{"formula": "CsAgCdO2", "sg": "C2/m", "xc": "PBEsol", "hole conductivity effective mass (directional harmonic mean) [mₑ]": 1.426}
{"formula": "Ga4C3", "sg": "R-3m", "xc": "PBEsol", "remark": "doubtful: the gap is so narrow that the bands may be inverted", "hole conductivity effective mass (directional harmonic mean) [mₑ]": 0.363}
{"formula": "ScBN2", "sg": "R3m", "xc": "r²SCAN", "hole conductivity effective mass (directional harmonic mean) [mₑ]": 0.651}
{"formula": "BiAuKRb", "sg": "Ama2", "xc": "mBEEF", "remark": "doubtful", "hole conductivity effective mass (directional harmonic mean) [mₑ]": 1.091}
{"formula": "GaCuCl4", "sg": "I-4", "xc": "PBEsol", "remark": "doubtful: two programs disagree under PBEsol", "hole conductivity effective mass (directional harmonic mean) [mₑ]": 5.024}
{"formula": "ordered NaCl0.5I0.5", "sg": "I-42d", "xc": "r²SCAN+D3(BJ)", "hole conductivity effective mass (directional harmonic mean) [mₑ]": 6.334}
{"formula": "InSc3S6", "sg": "R3", "xc": "LDA", "hole conductivity effective mass (directional harmonic mean) [mₑ]": 0.444}
{"formula": "ordered In0.4Ga0.6P", "sg": "R3m", "xc": "r²SCAN", "hole conductivity effective mass (directional harmonic mean) [mₑ]": 0.253}
{"formula": "SrSiN2", "sg": "I-42d", "xc": "MS0", "hole conductivity effective mass (directional harmonic mean) [mₑ]": 1.263}
{"formula": "SnHf2Ba3O9", "sg": "P-3m1", "xc": "r²SCAN", "remark": "doubtful", "hole conductivity effective mass (directional harmonic mean) [mₑ]": 1.227}
{"formula": "VTlOBr3Cl", "sg": "P1", "xc": "rVV10", "hole conductivity effective mass (directional harmonic mean) [mₑ]": 0.550, "Hill-averaged shear modulus G_H [GPa]": 11.82, "Young's modulus E in the Hill approximation [GPa]": 29.84, "ν_VRH": 0.262}
{"formula": "YRbSSe", "sg": "R3m", "xc": "r²SCAN", "hole conductivity effective mass (directional harmonic mean) [mₑ]": 0.559}
{"formula": "Mg3Hg2Te5", "sg": "R3m", "xc": "N12", "hole conductivity effective mass (directional harmonic mean) [mₑ]": 0.144}
{"formula": "GaAlZn2Ag2Te6", "sg": "P1", "xc": "PBEsol", "remark": "doubtful: the gap is so narrow that the bands may be inverted", "hole conductivity effective mass (directional harmonic mean) [mₑ]": 0.586}
{"formula": "Al4ZnCdO8", "sg": "R3m", "xc": "r²SCAN", "remark": "doubtful", "hole conductivity effective mass (directional harmonic mean) [mₑ]": 2.081}
{"formula": "TaAg3Se2Te2", "sg": "Cmm2", "xc": "r²SCAN", "hole conductivity effective mass (directional harmonic mean) [mₑ]": 0.521}
{"formula": "Al3Ga3P5As", "sg": "P3m1", "xc": "WC", "hole conductivity effective mass (directional harmonic mean) [mₑ]": 0.334}
{"formula": "GaAl2P2Sb", "sg": "Imm2", "xc": "PBEsol", "hole conductivity effective mass (directional harmonic mean) [mₑ]": 0.234, "Hill-averaged shear modulus G_H [GPa]": 39.50, "Young's modulus E in the Hill approximation [GPa]": 100.3, "ν_VRH": 0.270, "calculated Vickers hardness (empirical relation) [GPa]": 5.965}
{"formula": "Al3PAs2", "sg": "Imm2", "xc": "LDA", "hole conductivity effective mass (directional harmonic mean) [mₑ]": 0.273}
{"formula": "ordered Ga0.8In0.2N", "sg": "Immm", "xc": "r²SCAN", "hole conductivity effective mass (directional harmonic mean) [mₑ]": 0.616, "ω_max(Γ) of the simulation cell [cm-1]": 653.9}
{"formula": "Li2TlSbO4", "sg": "I-42m", "xc": "r²SCAN", "hole conductivity effective mass (directional harmonic mean) [mₑ]": 1.286}
{"formula": "AlPS2Se2", "sg": "P1", "xc": "LDA", "remark": "doubtful", "hole conductivity effective mass (directional harmonic mean) [mₑ]": 0.745}
{"formula": "RbCdSbBr3Cl3", "sg": "P1", "xc": "r²SCAN+SOC", "remark": "doubtful", "hole conductivity effective mass (directional harmonic mean) [mₑ]": 3.504}
{"formula": "Rb2HfCl2I4", "sg": "C2/m", "xc": "PBEsol", "remark": "doubtful", "hole conductivity effective mass (directional harmonic mean) [mₑ]": 1.165}
{"formula": "NaAlH4 (sodium alanate)", "sg": "Cmcm", "xc": "PBEsol", "remark": "doubtful", "hole conductivity effective mass (directional harmonic mean) [mₑ]": 1.307}
{"formula": "CdMg3Te2S2", "sg": "Cmm2", "xc": "r²SCAN", "hole conductivity effective mass (directional harmonic mean) [mₑ]": 0.508, "ω_max(Γ) of the simulation cell [cm-1]": 309.0, "alloy formation enthalpy from the P-43m parent compounds Mg3CdTe4 and Mg3CdS4 [meV per atom]": 47.73}
{"formula": "Al2CTe", "sg": "I-42d", "xc": "r²SCAN", "hole conductivity effective mass (directional harmonic mean) [mₑ]": 0.412}
{"formula": "Ge4As3PSe4", "sg": "P1", "xc": "r²SCAN", "hole conductivity effective mass (directional harmonic mean) [mₑ]": 0.470}
{"formula": "GaBr2I", "sg": "C2/m", "xc": "LDA", "hole conductivity effective mass (directional harmonic mean) [mₑ]": 2.180, "Hill-averaged shear modulus G_H [GPa]": 4.97, "Young's modulus E in the Hill approximation [GPa]": 12.90, "ν_VRH": 0.297}
{"formula": "Cd3SSeTe", "sg": "Imm2", "xc": "r²SCAN", "hole conductivity effective mass (directional harmonic mean) [mₑ]": 0.251}
{"formula": "Na2ZnGeS3Te", "sg": "Cm", "xc": "PBEsol", "hole conductivity effective mass (directional harmonic mean) [mₑ]": 0.802}
{"formula": "Li6Br2I3Cl", "sg": "P1", "xc": "r²SCAN+D3(BJ)", "remark": "doubtful", "hole conductivity effective mass (directional harmonic mean) [mₑ]": 1.274}